| crystal | space group | theory | average volume per atom [A^3/atom] |
|---|---|---|---|
| Ga$_2$Te$_5$ | I4/m | DFT-r2SCAN | 32.8 |